First-principles data

Q: What does PBEsol give for ScSr2TaO6 (space group Pmm2, no. 25) (remark: doubtful)?
A: The hole mass (harmonic mean over directions) is 1.434 m_e.

Q: What does PBE give for beta-tin nitride (space group P63/m, no. 176) (-2% uniaxial strain along [0001])?
A: The calculated band gap is 0.2 eV.
In the lab, unstrained Sn3N4 (γ, spinel, Fd-3m) shows a band gap of 1.55 eV.

Q: What does PBEsol give for TiHfFe4 (space group F-43m) (remark: doubtful)?
A: The density of states within about 0.2 eV of the Fermi level is 1.024 states/eV per atom, the spin polarisation near the Fermi level is -9.52 % and the largest spin moment on one atom is 1.662 μB.

Q: What does PBEsol give for marcasite-type RuSb2 (space group Pnnm) (+2% biaxial strain in the (001) plane)?
A: The energy relative to the unstrained cell is 16.71 meV/atom and the mean in-plane stress, positive in tension is 6.218 GPa.